Crystal, Case, Method, Remark, Thermodynamically stable charge state with E_F at the valence band maximum of amorphous In₃GaZn₂O₈ [e], Stable charge state with the Fermi level at the conduction band minimum of a-In₃GaZn₂O₈ [e]
O interstitial near the amorphous HfO₂/amorphous In₃GaZn₂O₈ interface, "1.8 Å into the amorphous In3GaZn2O8 from interface 1, bonded to 1 Hf + 1 In + 1 O at charge +2, bonded to 2 Hf + 1 Zn at charge -2", r2SCAN, one site in one model; shallow levels aren't counted; its depth differs with its charge, 0.00, -2
V_In–H complex near the a-Al₂O₃/a-In₃GaZn₂O₈ interface, 2.3 Å into the a-In₃GaZn₂O₈ from interface 1, HSE06, one site in one model; shallow levels aren't counted; the passivant doesn't stay bonded at the defect; the defect moves or rebonds away from this site; includes a wider rearrangement of the stack; its depth differs with its charge, 3, -2